{"formula": "AlWO4", "sg": "Cmmm", "xc": "r2SCAN+U", "density of states effective mass for electrons [m_0]": 6.5, "effective density of states at the conduction band edge at 300 K [cm^-3]": 4.1e+20, "splitting between the lowest CB and the next like-spin CB [eV]": 0.14, "hole effective mass mp* [m_0]": 2.1, "mh* (DOS) [m_0]": 7.1, "effective density of states for holes at T = 300 K [cm^-3]": 4.8e+20}
{"formula": "triclinic CrTa2O6", "sg": "P-1", "xc": "r2SCAN+U", "density of states effective mass for electrons [m_0]": 2.7, "effective density of states at the conduction band edge at 300 K [cm^-3]": 1.1e+20, "splitting between the lowest CB and the next like-spin CB [eV]": 0.02, "energy of the opposite-spin conduction band minimum above the CBM [eV]": 0.01, "hole effective mass mp* [m_0]": 2.6, "mh* (DOS) [m_0]": 5.1}
{"formula": "W2O2Te3Se4Cl8", "sg": "Cc", "xc": "r2SCAN+U+rVV10", "density of states effective mass for electrons [m_0]": 3.4, "effective density of states at the conduction band edge at 300 K [cm^-3]": 1.6e+20, "splitting between the lowest CB and the next like-spin CB [eV]": 0.00, "energy of the opposite-spin conduction band minimum above the CBM [eV]": 0.22, "hole effective mass mp* [m_0]": 3.1, "mh* (DOS) [m_0]": 3.0}
{"formula": "C9H12N2O", "sg": "P21", "xc": "r2SCAN+rVV10", "density of states effective mass for electrons [m_0]": 6.8, "effective density of states at the conduction band edge at 300 K [cm^-3]": 4.5e+20, "energy difference between the first and second conduction bands [eV]": 0.00, "hole effective mass mp* [m_0]": 7.6, "mh* (DOS) [m_0]": 16, "effective density of states for holes at T = 300 K [cm^-3]": 1.6e+21}
{"formula": "CdAs2", "sg": "P41212", "lab value": "CdAs2 (tetragonal, I4122): hole mass = 0.346 m_e (single crystal, transverse, cyclotron resonance)", "xc": "r2SCAN+rVV10", "density of states effective mass for electrons [m_0]": 0.24, "effective density of states at the conduction band edge at 300 K [cm^-3]": 3e+18, "energy difference between the first and second conduction bands [eV]": 0.00, "hole effective mass mp* [m_0]": 0.77, "mh* (DOS) [m_0]": 2.4, "effective density of states for holes at T = 300 K [cm^-3]": 9.5e+19}
{"formula": "orthorhombic Ag3SbSe4", "sg": "Pmn21", "xc": "r2SCAN+rVV10", "density of states effective mass for electrons [m_0]": 0.14, "effective density of states at the conduction band edge at 300 K [cm^-3]": 1.3e+18, "energy difference between the first and second conduction bands [eV]": 0.63, "hole effective mass mp* [m_0]": 1.1, "mh* (DOS) [m_0]": 3.6, "effective density of states for holes at T = 300 K [cm^-3]": 1.7e+20}
{"formula": "hexagonal Zn2InGaO5", "sg": "P63/mmc", "xc": "r2SCAN", "density of states effective mass for electrons [m_0]": 0.23, "effective density of states at the conduction band edge at 300 K [cm^-3]": 2.8e+18, "energy difference between the first and second conduction bands [eV]": 0.53, "hole effective mass mp* [m_0]": 3.0, "mh* (DOS) [m_0]": 6.2, "effective density of states for holes at T = 300 K [cm^-3]": 3.8e+20}
{"formula": "monoclinic SrLaCuGaO5", "sg": "Cc", "xc": "r2SCAN", "density of states effective mass for electrons [m_0]": 2.6, "effective density of states at the conduction band edge at 300 K [cm^-3]": 1e+20, "splitting between the lowest CB and the next like-spin CB [eV]": 2.96, "hole effective mass mp* [m_0]": 0.65, "mh* (DOS) [m_0]": 1.8, "effective density of states for holes at T = 300 K [cm^-3]": 5.9e+19}
{"formula": "trigonal CsBiMnCl6", "sg": "P312", "xc": "r2SCAN+U+rVV10", "density of states effective mass for electrons [m_0]": 1.1, "effective density of states at the conduction band edge at 300 K [cm^-3]": 3.1e+19, "splitting between the lowest CB and the next like-spin CB [eV]": 0.22, "energy of the opposite-spin conduction band minimum above the CBM [eV]": 0.06, "hole effective mass mp* [m_0]": 14, "mh* (DOS) [m_0]": 9.9}
{"formula": "tetragonal Rb2CdSnO4", "sg": "I-4", "xc": "r2SCAN", "density of states effective mass for electrons [m_0]": 0.37, "effective density of states at the conduction band edge at 300 K [cm^-3]": 5.8e+18, "energy difference between the first and second conduction bands [eV]": 3.98, "hole effective mass mp* [m_0]": 3.0, "mh* (DOS) [m_0]": 2.9, "effective density of states for holes at T = 300 K [cm^-3]": 1.3e+20}
{"formula": "monoclinic Na3UTe4", "sg": "P2/c", "xc": "r2SCAN+rVV10", "density of states effective mass for electrons [m_0]": 13, "effective density of states at the conduction band edge at 300 K [cm^-3]": 1.1e+21, "splitting between the lowest CB and the next like-spin CB [eV]": 0.00, "hole effective mass mp* [m_0]": 1.5, "mh* (DOS) [m_0]": 3.8, "effective density of states for holes at T = 300 K [cm^-3]": 1.9e+20}
{"formula": "BeGaAlSe4", "sg": "I-4", "xc": "r2SCAN", "density of states effective mass for electrons [m_0]": 0.25, "effective density of states at the conduction band edge at 300 K [cm^-3]": 3.2e+18, "energy difference between the first and second conduction bands [eV]": 0.63, "hole effective mass mp* [m_0]": 0.88, "mh* (DOS) [m_0]": 2.3, "effective density of states for holes at T = 300 K [cm^-3]": 8.7e+19}